Computed values

* dangling bond on a silicon atom with two Si and one O nearest neighbors, in the vicinity of the Al2O3/Si(001) interface, 0.6 Å into the Si from interface 2, the lower (001) face of Si against Al2O3, total charge 0, reaction: Si• + H2O → Si-OH + H: LC-ωPBE (remark: one path at one site in one model; a route with other bond changes is lower; the released atom ends up bonded, not free; an end point may not be fully relaxed; not checked against measurements) saddle-point energy relative to the neutral dangling bond and H2O at infinite separation 0.90 eV
* Si DB backed by three C atoms near the 4H-SiC(0001)/Al2O3 interface, 0.8 Å into the 4H-SiC from interface 1, the Si face, (0001), of 4H-SiC against Al2O3, total charge 0, reaction: Si• + H2O → Si-OH + H: RPBE (remark: one path at one site in one model; an end point may not be fully relaxed; more than one step, with one saddle converged; not checked against measurements) saddle-point energy relative to the neutral dangling bond and H2O at infinite separation 0.57 eV
* threefold-coordinated Ga atom with one dangling bond and three N neighbours, near the interface between Si3N4 and the polar faces of Al0.25Ga0.75N, 0.6 Å into the Al0.25Ga0.75N from interface 1, the metal face, (0001), of Al0.25Ga0.75N against Si3N4, total charge 0, reaction: Ga• + H2O → Ga-OH + H: r2SCAN meta-GGA (remark: one path at one site in one model; the bonds that change differ from those named; a higher saddle may be missing; not checked against measurements) saddle-point energy relative to the neutral dangling bond and H2O at infinite separation 0.58 eV
* SiO2 on Si0.75Ge0.25(110) strained to Si, Si dangling bond (backed by three Si, a centre of the Pb family) near the interface, 0.9 Å into the Si0.75Ge0.25 from interface 1, total charge 0, reaction: Si• + H2O → Si-OH + H: HSE06 hybrid DFT (remark: one path at one site in one model; the bonds that change differ from those named; the released atom ends up bonded, not free; not checked against measurements) saddle-point energy relative to the neutral dangling bond and H2O at infinite separation 0.91 eV, energy change from the isolated neutral dangling bond and gaseous H2O to the final state 0.16 eV
* dangling bond on a Ga atom back-bonded to two As and one O, near the interface between Al2O3 and GaAs(001) terminated by Ga, 0.8 Å into the GaAs from interface 1, the upper cation-terminated (001) face of GaAs against Al2O3, total charge 0, reaction: Ga• + H2O → Ga-OH + H: r2SCAN+rVV10 (remark: one path at one site in one model; the released atom ends up bonded, not free; an end point may not be fully relaxed; not checked against measurements) saddle-point energy relative to the neutral dangling bond and H2O at infinite separation 0.02 eV
* Si3≡Si• dangling bond near the HfSiO4/Si(001) interface, 0.6 Å into the Si from interface 1, the upper (001) face of Si against HfSiO4, total charge 0, reaction: Si• + H2O → Si-OH + H: r2SCAN meta-GGA (remark: one path at one site in one model; the released atom ends up bonded, not free; an end point may not be fully relaxed; more than one step, with one saddle converged; not checked against measurements) saddle-point energy relative to the neutral dangling bond and H2O at infinite separation 0.54 eV
* threefold-coordinated Ga atom with one dangling bond and three N neighbours, near the interface between SiO2 and the polar faces of Al0.25Ga0.75N, 0.6 Å into the Al0.25Ga0.75N from interface 1, the metal face, (0001), of Al0.25Ga0.75N against SiO2, total charge 0, reaction: Ga• + H2O → Ga-OH + H: r2SCAN meta-GGA (remark: one path at one site in one model; the released atom ends up bonded, not free; may include a change elsewhere in the stack; not checked against measurements) saddle-point energy relative to the neutral dangling bond and H2O at infinite separation 0.09 eV